Relaxed structures from a DFT study of these cases:
- MoCl5 adsorbed on a full inhibitor layer of p-toluidine (bound by toluidine → C7H8N* + ½ H2; 5.6 per nm²) on bare TiN(100)
- the reaction MoCl5 → MoCl4* + Cl* at a full inhibitor layer of p-toluidine (bound by toluidine → C7H8N* + ½ H2; 5.6 per nm²) on bare TiN(100)
- the reaction [C7H8N]* + MoCl5 → Cl* + [C7H8N]MoCl4 at a full inhibitor layer of p-toluidine (bound by toluidine → C7H8N* + ½ H2; 5.6 per nm²) on bare TiN(100)
- MoCl5 adsorbed on a full inhibitor layer of p-toluidine (bound by toluidine → C7H8N* + ½ H2; 5.6 per nm²), less one molecule per cell, on bare TiN(100)
- the reaction [C7H8N]* + MoCl5 → Cl* + [C7H8N]MoCl4* at a full inhibitor layer of p-toluidine (bound by toluidine → C7H8N* + ½ H2; 5.6 per nm²), less one molecule per cell, on bare TiN(100)
- the reaction MoCl5 → MoCl4* + Cl* at a full inhibitor layer of p-toluidine (bound by toluidine → C7H8N* + ½ H2; 5.6 per nm²), less one molecule per cell, on bare TiN(100)

They can include metastable forms and reference structures, such as a clean host or a free molecule. Learned potentials proposed many of the starting structures, and made any amorphous part.

A slab (C63Cl5H72MoN89Ti80, net moment 2.6 μB), relaxed in r2SCAN+rVV10 with the first 80 atoms held:
310
Lattice="13.3585 0 0 0 13.3585 0 0 0 32.5" pbc="T T F"
N 0 0 6
N 6.679 0 6
Ti 4.676 0.668 6
Ti 11.355 0.668 6
N 2.672 1.336 6
N 9.351 1.336 6
Ti 0.668 2.004 6
Ti 7.347 2.004 6
N 5.343 2.672 6
N 12.023 2.672 6
Ti 3.34 3.34 6
Ti 10.019 3.34 6
N 1.336 4.008 6
N 8.015 4.008 6
Ti 6.011 4.676 6
Ti 12.691 4.676 6
N 4.008 5.343 6
N 10.687 5.343 6
Ti 2.004 6.011 6
Ti 8.683 6.011 6
N 0 6.679 6
N 6.679 6.679 6
Ti 4.676 7.347 6
Ti 11.355 7.347 6
N 2.672 8.015 6
N 9.351 8.015 6
Ti 0.668 8.683 6
Ti 7.347 8.683 6
N 5.343 9.351 6
N 12.023 9.351 6
Ti 3.34 10.019 6
Ti 10.019 10.019 6
N 1.336 10.687 6
N 8.015 10.687 6
Ti 6.011 11.355 6
Ti 12.691 11.355 6
N 4.008 12.023 6
N 10.687 12.023 6
Ti 2.004 12.691 6
Ti 8.683 12.691 6
Ti 0 0 8.112
Ti 6.679 0 8.112
N 4.676 0.668 8.112
N 11.355 0.668 8.112
Ti 2.672 1.336 8.112
Ti 9.351 1.336 8.112
N 0.668 2.004 8.112
N 7.347 2.004 8.112
Ti 5.343 2.672 8.112
Ti 12.023 2.672 8.112
N 3.34 3.34 8.112
N 10.019 3.34 8.112
Ti 1.336 4.008 8.112
Ti 8.015 4.008 8.112
N 6.011 4.676 8.112
N 12.691 4.676 8.112
Ti 4.008 5.343 8.112
Ti 10.687 5.343 8.112
N 2.004 6.011 8.112
N 8.683 6.011 8.112
Ti 0 6.679 8.112
Ti 6.679 6.679 8.112
N 4.676 7.347 8.112
N 11.355 7.347 8.112
Ti 2.672 8.015 8.112
Ti 9.351 8.015 8.112
N 0.668 8.683 8.112
N 7.347 8.683 8.112
Ti 5.343 9.351 8.112
Ti 12.023 9.351 8.112
N 3.34 10.019 8.112
N 10.019 10.019 8.112
Ti 1.336 10.687 8.112
Ti 8.015 10.687 8.112
N 6.011 11.355 8.112
N 12.691 11.355 8.112
Ti 4.008 12.023 8.112
Ti 10.687 12.023 8.112
N 2.004 12.691 8.112
N 8.683 12.691 8.112
Ti 11.346 0.65 10.241
Ti 4.683 0.667 10.234
N 9.352 1.339 10.244
Ti 0.662 2.005 10.218
Ti 7.354 2.027 10.238
N 5.347 2.677 10.242
Ti 3.341 3.326 10.237
Ti 10.041 3.334 10.237
N 1.34 4.005 10.234
Ti 6.009 4.693 10.243
Ti 12.697 4.676 10.221
N 10.684 5.346 10.241
Ti 2.003 6.011 10.236
Ti 8.649 5.973 10.221
Ti 4.691 7.338 10.234
Ti 11.391 7.34 10.217
N 2.673 8.013 10.241
Ti 0.659 8.682 10.237
Ti 7.303 8.677 10.214
N 12.018 9.351 10.239
Ti 3.331 10.02 10.225
Ti 10.031 10.059 10.225
N 8.013 10.684 10.244
Ti 12.703 11.343 10.24
Ti 6.013 11.358 10.23
N 4.006 12.025 10.234
Ti 2.004 12.697 10.222
Ti 8.673 12.701 10.227
N 13.356 13.356 10.235
N 6.68 0.007 10.252
N 2.675 1.334 10.251
N 12.022 2.666 10.251
N 8.02 4.004 10.255
N 4.004 5.34 10.257
N 0.008 6.678 10.254
N 6.678 6.678 10.26
N 9.349 8.014 10.256
N 5.332 9.356 10.251
N 1.333 10.685 10.251
N 10.688 12.026 10.256
Ti 9.364 1.34 12.24
Ti 5.343 2.662 12.231
Ti 1.342 3.999 12.22
Ti 10.702 5.346 12.225
Ti 2.661 8.008 12.228
Ti 9.348 8.017 12.225
Ti 12.025 9.345 12.234
Ti 8.004 10.674 12.239
Ti 4.009 12.034 12.221
Ti 13.35 13.348 12.218
N 11.348 0.641 12.346
N 4.691 0.664 12.339
N 0.666 2.002 12.266
N 7.355 2.034 12.323
N 3.327 3.305 12.348
N 10.07 3.335 12.341
N 6.005 4.667 12.304
N 12.695 4.686 12.294
N 2.018 6.001 12.348
N 8.705 6.001 12.33
N 4.655 7.368 12.299
N 11.332 7.361 12.335
N 0.657 8.664 12.341
N 7.353 8.706 12.29
N 3.313 10.031 12.29
N 10.015 10.003 12.34
N 6.003 11.353 12.324
N 2.001 12.698 12.294
N 8.672 12.698 12.29
Ti 6.683 6.699 12.413
N 12.713 11.346 12.355
Ti 6.697 0.018 12.545
Ti 5.308 9.387 12.54
Ti 2.639 1.324 12.571
Ti 12.04 2.699 12.583
Ti 8.048 4.031 12.62
Ti 4.005 5.349 12.555
Ti 13.325 6.683 12.574
Ti 1.34 10.703 12.59
Ti 10.652 12.017 12.576
H 13.192 1.904 14.445
N 6.929 0.035 14.471
N 2.41 1.048 14.507
N 12.436 2.591 14.468
N 4.261 5.315 14.471
N 13.195 6.476 14.502
N 5.133 9.369 14.472
N 1.608 10.673 14.516
N 10.434 11.823 14.501
H 5.075 2.017 14.636
N 8.112 3.893 14.55
H 5.094 4.751 14.639
H 4.756 12.014 14.647
H 2.388 0.05 14.714
H 0.047 5.5 14.711
Cl 6.797 6.864 14.687
H 5.369 8.402 14.72
H 2.443 10.105 14.662
H 10.417 10.827 14.717
H 7.609 12.683 14.743
H 10.172 1.152 14.827
H 7.71 2.973 14.752
H 2.238 3.719 14.764
H 2.304 7.119 14.812
H 12.407 9.064 14.88
H 9.414 6.252 15.005
H 12.89 12.346 15.045
H 11.148 4.727 15.549
C 6.518 0.712 15.593
C 5.576 1.752 15.569
C 3.943 5.978 15.63
C 4.954 10.095 15.605
C 4.713 11.473 15.59
C 10.06 0.551 15.729
C 2.301 1.767 15.682
C 2.188 3.162 15.697
C 2.893 6.901 15.7
C 12.924 7.123 15.692
C 1.158 11.112 15.747
C 10.192 12.519 15.672
C 12.218 2.882 15.801
C 8.381 4.513 15.76
C 12.513 8.458 15.782
C 9.036 5.749 15.89
Cl 7.97 9.842 15.86
C 0.087 11.994 15.911
C 11.528 3.999 16.254
H 13.273 1.149 16.401
C 5.164 2.362 16.745
H 4.429 3.15 16.699
H 4.351 13.246 16.706
C 7.003 0.314 16.849
C 12.741 2.013 16.756
H 5.532 5.067 16.768
C 4.656 5.706 16.814
H 2.623 9.969 16.798
C 4.513 12.181 16.761
H 2.302 0.023 16.939
C 2.289 1.105 16.923
C 9.872 1.186 16.948
H 7.513 2.915 16.867
C 2.091 3.85 16.896
C 7.962 3.89 16.938
H 2.011 4.926 16.883
H 0.1 5.412 16.85
C 13.116 6.432 16.897
C 2.511 7.435 16.923
H 5.096 8.378 16.912
C 5.015 9.46 16.877
C 1.795 10.652 16.908
H 10.201 10.737 16.864
C 10.108 11.811 16.881
H 7.693 12.839 16.896
H 9.79 2.264 16.969
H 1.682 8.125 16.957
C 12.331 9.054 17.022
C 9.232 6.326 17.132
H 12.066 10.098 17.069
H 9.784 7.257 17.194
C 13.05 12.377 17.187
H 12.215 13.047 17.295
C 11.419 4.228 17.616
H 10.962 5.142 17.943
C 6.6 0.942 18.008
C 5.675 1.981 17.986
C 4.242 6.22 18.024
C 4.727 10.184 18.043
C 4.483 11.559 18.007
C 9.82 0.481 18.148
C 2.221 1.809 18.107
C 12.602 2.235 18.106
C 2.113 3.196 18.125
C 12.906 7.026 18.122
C 3.145 7.079 18.112
Mo 7.234 9.724 18.134
C 9.936 12.454 18.088
C 8.159 4.469 18.177
C 12.531 8.36 18.217
C 1.389 11.04 18.166
C 8.815 5.688 18.312
C 0.33 11.926 18.339
C 11.949 3.37 18.573
H 13.021 1.525 18.807
Cl 9.41 9.27 18.796
H 4.798 5.973 18.92
H 7.009 0.606 18.952
H 2.205 1.266 19.046
H 13.072 6.449 19.027
H 4.591 9.653 18.976
H 1.914 10.656 19.034
H 9.89 11.863 18.994
H 5.05 3.715 19.089
H 7.842 3.934 19.067
H 3.148 12.746 19.174
C 5.264 2.659 19.257
H 1.244 4.756 19.303
H 2.091 8.511 19.311
C 4.145 12.308 19.252
H 9.27 2.175 19.35
C 1.977 3.954 19.407
C 2.687 7.608 19.436
H 4.849 13.123 19.423
C 9.65 1.161 19.47
Cl 6.452 8.035 19.505
H 11.954 9.997 19.486
C 12.413 9.014 19.558
H 4.359 2.21 19.676
H 2.92 4.422 19.704
C 9.23 6.155 19.674
H 10.299 6.388 19.692
Cl 7.194 11.384 19.739
C 13.279 12.387 19.706
H 12.232 12.694 19.725
H 10.604 1.232 20.002
H 6.048 2.577 20.012
C 11.841 3.679 20.036
H 2.059 6.88 19.961
H 8.711 7.058 19.985
H 0.041 9.131 20.019
H 0.52 13.244 20.034
H 8.971 0.595 20.113
H 3.537 7.827 20.087
H 4.169 11.654 20.123
H 1.656 3.301 20.221
H 11.807 8.411 20.238
H 12.272 4.656 20.273
H 10.801 3.711 20.365
H 9.036 5.377 20.415
H 0.064 11.602 20.449
H 12.362 2.931 20.637

A slab (C63Cl5H72MoN89Ti80, net moment 2.6 μB), relaxed in r2SCAN+rVV10 with the first 80 atoms held:
310
Lattice="13.3585 0 0 0 13.3585 0 0 0 32.5" pbc="T T F"
N 0 0 6
N 6.679 0 6
Ti 4.676 0.668 6
Ti 11.355 0.668 6
N 2.672 1.336 6
N 9.351 1.336 6
Ti 0.668 2.004 6
Ti 7.347 2.004 6
N 5.343 2.672 6
N 12.023 2.672 6
Ti 3.34 3.34 6
Ti 10.019 3.34 6
N 1.336 4.008 6
N 8.015 4.008 6
Ti 6.011 4.676 6
Ti 12.691 4.676 6
N 4.008 5.343 6
N 10.687 5.343 6
Ti 2.004 6.011 6
Ti 8.683 6.011 6
N 0 6.679 6
N 6.679 6.679 6
Ti 4.676 7.347 6
Ti 11.355 7.347 6
N 2.672 8.015 6
N 9.351 8.015 6
Ti 0.668 8.683 6
Ti 7.347 8.683 6
N 5.343 9.351 6
N 12.023 9.351 6
Ti 3.34 10.019 6
Ti 10.019 10.019 6
N 1.336 10.687 6
N 8.015 10.687 6
Ti 6.011 11.355 6
Ti 12.691 11.355 6
N 4.008 12.023 6
N 10.687 12.023 6
Ti 2.004 12.691 6
Ti 8.683 12.691 6
Ti 0 0 8.112
Ti 6.679 0 8.112
N 4.676 0.668 8.112
N 11.355 0.668 8.112
Ti 2.672 1.336 8.112
Ti 9.351 1.336 8.112
N 0.668 2.004 8.112
N 7.347 2.004 8.112
Ti 5.343 2.672 8.112
Ti 12.023 2.672 8.112
N 3.34 3.34 8.112
N 10.019 3.34 8.112
Ti 1.336 4.008 8.112
Ti 8.015 4.008 8.112
N 6.011 4.676 8.112
N 12.691 4.676 8.112
Ti 4.008 5.343 8.112
Ti 10.687 5.343 8.112
N 2.004 6.011 8.112
N 8.683 6.011 8.112
Ti 0 6.679 8.112
Ti 6.679 6.679 8.112
N 4.676 7.347 8.112
N 11.355 7.347 8.112
Ti 2.672 8.015 8.112
Ti 9.351 8.015 8.112
N 0.668 8.683 8.112
N 7.347 8.683 8.112
Ti 5.343 9.351 8.112
Ti 12.023 9.351 8.112
N 3.34 10.019 8.112
N 10.019 10.019 8.112
Ti 1.336 10.687 8.112
Ti 8.015 10.687 8.112
N 6.011 11.355 8.112
N 12.691 11.355 8.112
Ti 4.008 12.023 8.112
Ti 10.687 12.023 8.112
N 2.004 12.691 8.112
N 8.683 12.691 8.112
Ti 4.683 0.667 10.234
Ti 11.346 0.65 10.241
N 9.352 1.339 10.244
Ti 0.662 2.005 10.218
Ti 7.354 2.027 10.239
N 5.347 2.677 10.242
Ti 3.341 3.327 10.238
Ti 10.04 3.334 10.237
N 1.34 4.005 10.235
Ti 6.009 4.694 10.244
Ti 12.698 4.676 10.221
N 10.684 5.346 10.241
Ti 2.003 6.011 10.236
Ti 8.649 5.973 10.221
Ti 4.691 7.338 10.235
Ti 11.391 7.34 10.217
N 2.674 8.013 10.241
Ti 0.659 8.682 10.237
Ti 7.303 8.677 10.215
N 12.018 9.351 10.239
Ti 3.331 10.02 10.225
Ti 10.03 10.059 10.225
N 8.012 10.684 10.245
Ti 12.703 11.343 10.24
Ti 6.013 11.358 10.231
N 4.006 12.025 10.234
Ti 2.005 12.697 10.222
Ti 8.673 12.7 10.227
N 13.356 13.356 10.235
N 6.679 0.007 10.252
N 2.675 1.335 10.251
N 12.022 2.667 10.25
N 8.02 4.004 10.255
N 4.004 5.34 10.257
N 0.008 6.678 10.254
N 6.678 6.679 10.26
N 9.349 8.014 10.255
N 5.332 9.356 10.251
N 1.333 10.685 10.25
N 10.688 12.026 10.256
Ti 9.364 1.34 12.241
Ti 5.343 2.662 12.232
Ti 1.342 3.999 12.221
Ti 10.702 5.346 12.225
Ti 2.66 8.008 12.228
Ti 9.348 8.016 12.224
Ti 12.024 9.345 12.234
Ti 8.004 10.673 12.242
Ti 4.009 12.034 12.222
Ti 13.351 13.348 12.218
N 11.348 0.641 12.345
N 4.69 0.665 12.338
N 0.666 2.002 12.266
N 7.355 2.034 12.324
N 3.327 3.305 12.348
N 10.07 3.335 12.341
N 6.005 4.668 12.304
N 12.695 4.686 12.294
N 2.018 6.001 12.349
N 8.705 6.001 12.33
N 4.656 7.368 12.3
N 11.333 7.361 12.335
N 0.657 8.664 12.341
N 7.353 8.706 12.289
N 3.312 10.031 12.289
N 10.015 10.002 12.341
N 6.003 11.352 12.325
N 2.001 12.698 12.294
N 8.671 12.698 12.29
Ti 6.684 6.7 12.415
N 12.713 11.347 12.355
Ti 6.697 0.018 12.546
Ti 5.307 9.387 12.544
Ti 2.639 1.324 12.572
Ti 12.04 2.699 12.585
Ti 8.047 4.032 12.621
Ti 4.006 5.35 12.557
Ti 13.325 6.684 12.576
Ti 1.339 10.703 12.592
Ti 10.652 12.018 12.577
H 13.194 1.907 14.444
N 6.923 0.033 14.47
N 2.409 1.048 14.507
N 12.436 2.592 14.468
N 4.265 5.317 14.473
N 13.196 6.479 14.504
N 5.124 9.37 14.476
N 1.605 10.673 14.516
N 10.436 11.831 14.5
H 5.072 2.019 14.633
N 8.112 3.897 14.55
H 5.1 4.755 14.639
H 2.388 0.051 14.714
H 0.05 5.503 14.712
Cl 6.803 6.874 14.689
H 5.359 8.402 14.723
H 2.44 10.104 14.66
H 10.415 10.836 14.717
H 4.756 12.015 14.65
H 7.591 12.672 14.746
H 10.164 1.162 14.821
H 7.708 2.979 14.754
H 2.235 3.719 14.763
H 2.303 7.116 14.816
H 12.403 9.065 14.883
H 9.421 6.255 15.005
H 12.89 12.348 15.053
C 6.514 0.714 15.591
C 5.572 1.755 15.565
H 11.151 4.727 15.552
C 3.945 5.978 15.633
C 4.947 10.096 15.609
C 4.708 11.474 15.593
C 10.055 0.561 15.724
C 2.299 1.768 15.682
C 2.185 3.163 15.696
C 2.893 6.898 15.703
C 12.922 7.124 15.694
C 1.156 11.108 15.749
C 10.193 12.53 15.669
C 12.217 2.881 15.802
C 8.382 4.518 15.76
C 12.509 8.459 15.784
Cl 7.954 9.893 15.842
C 9.042 5.752 15.89
C 0.087 11.992 15.917
C 11.529 3.998 16.256
H 13.267 1.143 16.398
C 5.161 2.366 16.741
H 4.427 3.155 16.694
H 4.352 13.248 16.709
C 6.999 0.317 16.847
C 12.738 2.009 16.755
H 5.537 5.07 16.769
C 4.659 5.706 16.816
H 2.62 9.958 16.793
C 4.509 12.183 16.764
H 2.3 0.024 16.939
C 2.286 1.106 16.923
C 9.863 1.197 16.942
H 7.506 2.924 16.867
C 2.086 3.851 16.895
C 7.96 3.897 16.938
H 2.007 4.927 16.881
H 0.098 5.413 16.851
C 13.113 6.432 16.898
C 2.51 7.43 16.927
H 5.091 8.38 16.916
C 5.012 9.462 16.881
C 1.794 10.642 16.907
H 10.205 10.749 16.861
C 10.111 11.823 16.878
H 7.69 12.844 16.894
H 9.778 2.273 16.963
H 1.679 8.118 16.963
C 12.324 9.052 17.025
C 9.236 6.33 17.131
H 12.056 10.096 17.073
H 9.789 7.26 17.194
C 13.054 12.372 17.195
H 12.221 13.044 17.307
C 11.419 4.224 17.619
H 10.961 5.137 17.946
C 6.595 0.946 18.006
C 5.67 1.985 17.983
C 4.244 6.218 18.027
C 4.72 10.186 18.048
C 4.476 11.561 18.01
C 9.814 0.492 18.144
C 2.217 1.81 18.107
C 12.598 2.228 18.105
C 2.108 3.197 18.124
C 12.901 7.024 18.123
C 3.145 7.074 18.116
Mo 7.22 9.736 18.121
C 9.935 12.466 18.085
C 8.155 4.478 18.177
C 12.523 8.358 18.22
C 1.391 11.027 18.168
C 8.815 5.695 18.312
C 0.335 11.916 18.345
C 11.947 3.363 18.574
H 13.014 1.515 18.806
Cl 9.402 9.283 18.768
H 7.004 0.611 18.95
H 4.802 5.972 18.922
H 2.2 1.267 19.046
H 13.067 6.447 19.028
H 4.581 9.655 18.98
H 1.916 10.639 19.034
H 9.888 11.875 18.991
H 5.037 3.717 19.084
H 7.831 3.947 19.066
H 3.139 12.747 19.176
H 9.265 2.188 19.344
C 5.258 2.663 19.253
H 1.249 4.766 19.296
H 2.064 8.485 19.315
C 4.137 12.31 19.254
C 1.97 3.955 19.406
C 2.686 7.601 19.441
H 4.84 13.127 19.424
C 9.639 1.171 19.465
Cl 6.456 8.036 19.492
H 11.95 9.996 19.489
C 12.398 9.009 19.562
H 4.357 2.208 19.674
H 2.917 4.41 19.712
C 9.226 6.163 19.674
H 10.307 6.338 19.709
Cl 7.188 11.388 19.739
C 13.289 12.377 19.713
H 12.24 12.679 19.737
H 10.59 1.236 20.003
H 6.044 2.587 20.007
C 11.841 3.67 20.038
H 2.087 6.858 19.979
H 8.754 7.099 19.958
H 0.023 9.113 20.033
H 0.527 13.237 20.037
H 8.953 0.608 20.103
H 3.536 7.849 20.081
H 4.162 11.657 20.126
H 1.635 3.306 20.216
H 11.779 8.409 20.233
H 12.308 4.629 20.282
H 10.8 3.74 20.36
H 8.978 5.41 20.424
H 0.081 11.592 20.457
H 12.33 2.901 20.639

A slab (C63Cl5H72MoN89Ti80, net moment 2 μB), relaxed in r2SCAN+rVV10 with the first 80 atoms held:
310
Lattice="13.3585 0 0 0 13.3585 0 0 0 32.5" pbc="T T F"
N 0 0 6
N 6.679 0 6
Ti 4.676 0.668 6
Ti 11.355 0.668 6
N 2.672 1.336 6
N 9.351 1.336 6
Ti 0.668 2.004 6
Ti 7.347 2.004 6
N 5.343 2.672 6
N 12.023 2.672 6
Ti 3.34 3.34 6
Ti 10.019 3.34 6
N 1.336 4.008 6
N 8.015 4.008 6
Ti 6.011 4.676 6
Ti 12.691 4.676 6
N 4.008 5.343 6
N 10.687 5.343 6
Ti 2.004 6.011 6
Ti 8.683 6.011 6
N 0 6.679 6
N 6.679 6.679 6
Ti 4.676 7.347 6
Ti 11.355 7.347 6
N 2.672 8.015 6
N 9.351 8.015 6
Ti 0.668 8.683 6
Ti 7.347 8.683 6
N 5.343 9.351 6
N 12.023 9.351 6
Ti 3.34 10.019 6
Ti 10.019 10.019 6
N 1.336 10.687 6
N 8.015 10.687 6
Ti 6.011 11.355 6
Ti 12.691 11.355 6
N 4.008 12.023 6
N 10.687 12.023 6
Ti 2.004 12.691 6
Ti 8.683 12.691 6
Ti 0 0 8.112
Ti 6.679 0 8.112
N 4.676 0.668 8.112
N 11.355 0.668 8.112
Ti 2.672 1.336 8.112
Ti 9.351 1.336 8.112
N 0.668 2.004 8.112
N 7.347 2.004 8.112
Ti 5.343 2.672 8.112
Ti 12.023 2.672 8.112
N 3.34 3.34 8.112
N 10.019 3.34 8.112
Ti 1.336 4.008 8.112
Ti 8.015 4.008 8.112
N 6.011 4.676 8.112
N 12.691 4.676 8.112
Ti 4.008 5.343 8.112
Ti 10.687 5.343 8.112
N 2.004 6.011 8.112
N 8.683 6.011 8.112
Ti 0 6.679 8.112
Ti 6.679 6.679 8.112
N 4.676 7.347 8.112
N 11.355 7.347 8.112
Ti 2.672 8.015 8.112
Ti 9.351 8.015 8.112
N 0.668 8.683 8.112
N 7.347 8.683 8.112
Ti 5.343 9.351 8.112
Ti 12.023 9.351 8.112
N 3.34 10.019 8.112
N 10.019 10.019 8.112
Ti 1.336 10.687 8.112
Ti 8.015 10.687 8.112
N 6.011 11.355 8.112
N 12.691 11.355 8.112
Ti 4.008 12.023 8.112
Ti 10.687 12.023 8.112
N 2.004 12.691 8.112
N 8.683 12.691 8.112
N 0.001 0.001 10.233
Ti 4.687 0.666 10.234
Ti 11.353 0.663 10.218
N 9.35 1.337 10.235
Ti 0.663 2.021 10.228
Ti 7.35 2.018 10.215
N 5.34 2.673 10.235
Ti 3.33 3.327 10.242
Ti 10.043 3.348 10.246
N 1.331 4.014 10.248
Ti 5.985 4.685 10.221
N 10.689 5.349 10.243
Ti 8.693 5.977 10.23
N 6.682 6.678 10.231
Ti 4.671 7.356 10.219
N 2.664 8.017 10.242
Ti 0.657 8.705 10.232
Ti 7.335 8.686 10.222
N 12.023 9.347 10.242
N 5.34 9.353 10.249
Ti 3.338 10.021 10.227
Ti 10.049 10.04 10.23
N 8.017 10.683 10.233
Ti 6.004 11.348 10.232
Ti 12.701 11.336 10.238
N 4.008 12.025 10.234
Ti 2.008 12.696 10.219
Ti 8.662 12.685 10.213
N 6.675 0 10.251
N 2.673 1.336 10.262
N 12.022 2.671 10.259
N 8.016 4.004 10.251
Ti 12.67 4.667 10.252
N 3.998 5.343 10.257
Ti 2.016 6.006 10.254
N 0.007 6.68 10.294
Ti 11.363 7.345 10.26
N 9.352 8.015 10.256
N 1.337 10.69 10.255
N 10.691 12.026 10.251
Ti 0.001 0 12.209
Ti 9.353 1.333 12.217
Ti 5.331 2.669 12.22
Ti 1.336 4.008 12.24
Ti 6.677 6.68 12.214
Ti 2.672 8.021 12.229
Ti 8.001 10.681 12.218
Ti 4.025 12.023 12.219
N 4.703 0.664 12.345
N 11.351 0.662 12.281
N 0.66 2.011 12.309
N 7.345 2.021 12.27
N 10.04 3.301 12.347
N 5.987 4.688 12.276
N 12.698 4.671 12.34
Ti 10.679 5.324 12.335
N 8.648 5.996 12.31
N 4.674 7.36 12.302
N 11.349 7.351 12.332
Ti 9.362 8.018 12.337
N 0.688 8.682 12.315
N 7.347 8.684 12.302
Ti 12.037 9.37 12.341
N 3.339 10.03 12.293
N 10.011 10.057 12.313
N 12.73 11.373 12.34
N 2.004 12.695 12.271
N 8.658 12.682 12.273
N 3.326 3.306 12.364
N 2.019 6.014 12.399
Ti 13.356 6.715 12.411
N 6.004 11.337 12.356
Ti 7.969 4.001 12.539
Ti 10.651 12.037 12.543
Ti 6.7 0.036 12.565
Ti 2.655 1.316 12.572
Ti 12.014 2.638 12.648
Ti 4 5.371 12.586
Ti 5.346 9.344 12.569
Ti 1.353 10.712 12.614
N 7.081 0.15 14.478
N 2.505 0.852 14.49
N 7.69 3.751 14.457
N 4.286 5.3 14.511
H 12.781 5.578 14.51
N 5.267 9.072 14.505
H 2.695 10.233 14.54
N 1.781 10.687 14.532
N 10.588 12.413 14.46
H 13.308 2.057 14.567
N 12.319 2.313 14.57
H 5.068 4.649 14.597
H 7.447 6.418 14.61
H 7.891 12.908 14.633
H 2.437 13.196 14.558
H 7.642 2.763 14.698
Cl 10.524 5.265 14.732
H 5.219 8.068 14.679
Cl 12.13 9.408 14.701
H 11.194 13.207 14.659
N 13.063 6.52 14.796
Cl 9.257 8.168 14.757
H 8.521 10.669 14.782
H 5.204 11.741 14.917
H 4.958 1.756 15.039
H 2.428 3.456 15.142
H 2.56 7.29 15.256
H 12.994 12.066 15.509
H 9.84 2.873 15.606
C 7.572 4.517 15.599
C 7.433 5.904 15.566
C 10.012 11.977 15.638
C 6.735 0.714 15.691
C 5.273 9.735 15.717
C 8.93 11.092 15.695
C 2.483 1.389 15.76
C 3.984 5.747 15.784
C 5.191 11.131 15.816
C 5.607 1.517 15.878
C 11.865 2.173 15.88
Mo 11.301 7.347 15.885
C 1.401 10.874 15.854
C 2.392 2.766 15.983
C 0.034 6.36 16.149
C 3.089 6.784 16.062
H 13.288 4.209 16.166
C 10.577 2.512 16.313
C 0.287 11.621 16.256
H 0.361 1.318 16.531
H 0.286 8.477 16.537
H 3.064 9.741 16.574
H 5.336 4.359 16.679
C 7.422 6.64 16.733
H 7.432 7.719 16.672
H 2.632 12.835 16.74
H 8.45 13.284 16.681
C 7.529 0.455 16.817
C 12.753 1.673 16.847
C 13.353 5.099 16.778
H 11.243 13.25 16.822
C 2.521 0.542 16.885
H 7.728 2.84 16.892
C 7.622 3.912 16.858
C 4.634 5.152 16.875
H 5.337 7.921 16.863
C 5.295 8.998 16.913
H 7.564 10.01 16.923
C 2.196 10.313 16.862
C 8.384 10.714 16.912
C 10.47 12.499 16.855
C 0.073 7.508 16.972
C 5.108 11.74 17.057
H 5.004 12.813 17.112
C 5.273 1.94 17.156
H 4.403 2.558 17.284
C 2.292 3.254 17.277
H 2.245 4.319 17.426
C 2.904 7.194 17.376
Cl 10.941 9.06 17.473
Cl 10.448 6.038 17.636
H 2.275 8.041 17.57
C 0.014 11.777 17.604
C 10.263 2.436 17.662
H 12.518 12.354 17.907
H 9.283 2.735 17.991
C 7.561 4.65 18.023
C 7.476 6.037 17.986
C 7.164 0.852 18.086
C 13.315 5.004 18.143
C 5.225 9.624 18.144
C 8.891 11.189 18.122
C 9.936 12.105 18.064
C 2.399 1.047 18.164
C 12.418 1.598 18.186
C 4.41 5.549 18.175
C 1.908 10.481 18.204
C 5.123 11.007 18.244
C 6.004 1.59 18.289
C 2.269 2.417 18.391
C 0.06 7.373 18.374
C 3.528 6.586 18.459
C 11.167 2.008 18.629
H 13.226 4.02 18.586
C 0.802 11.218 18.606
H 7.81 0.592 18.921
H 13.147 1.2 18.885
H 2.566 10.035 18.943
H 2.407 0.358 19.004
H 7.627 4.139 18.98
H 4.947 5.054 18.978
C 13.322 6.142 18.974
H 7.944 7.838 19.04
H 0.089 8.279 18.97
H 5.23 9.017 19.043
H 10.343 12.52 18.983
C 7.492 6.864 19.231
H 7.419 10.235 19.369
C 8.411 10.677 19.444
H 5.071 2.976 19.643
H 6.476 7.034 19.608
C 5.003 11.686 19.572
H 4.075 12.263 19.632
C 5.566 2.005 19.659
H 5.826 12.387 19.735
C 2.112 2.966 19.776
H 2.351 4.031 19.804
H 9.095 9.903 19.809
C 3.271 7.033 19.867
H 2.733 7.982 19.891
H 8.061 6.375 20.023
H 4.848 1.29 20.076
C 10.799 2.01 20.082
H 1.083 2.85 20.136
C 0.442 11.396 20.05
H 9.756 1.721 20.23
H 8.383 11.469 20.197
H 6.412 2.055 20.348
H 12.921 10.796 20.31
H 0.191 12.437 20.275
H 2.663 6.305 20.412
H 4.202 7.151 20.428
H 5.005 10.962 20.389
H 2.757 2.448 20.489
H 10.917 3.009 20.515
C 13.134 6 20.451
H 11.429 1.327 20.656
H 12.078 5.811 20.667
H 1.26 11.094 20.707
H 0.346 5.162 20.856
H 0.064 6.909 20.98
